Calculated properties

Ga2Al2TeSe5 (P1)
functional: PBEsol+D3(BJ)
remark: doubtful: it includes the strain energy of another functional's geometry
excess enthalpy over a mechanical mixture of Cc GaAlTe3 and Cc GaAlSe3: 8.174 meV atom⁻¹

Ta2NbRu (Fm-3m), neutral Ru vacancy, 32-atom cell, from the pure elements
functional: PBEsol
formation energy: 4.80 eV

Ta4N5 (I4/m)
functional: PBEsol
volume: 11.0 Å3/atom

Ag5Se (P-62m), (10-10) surface, 8.7 Å film
functional: rMS-RPBEl
remark: doubtful: it includes the strain energy of another functional's geometry
γ_surf: 0.54 J/m2